Computed values

| formula | symmetry | case | theory | conduction band minimum below the vacuum level [eV] |
|---|---|---|---|---|
| Li7Nb8O24 | P1 | (001) surface, ending in LiO over O, from the bulk band edges | DFT-r2SCAN | 5.58 |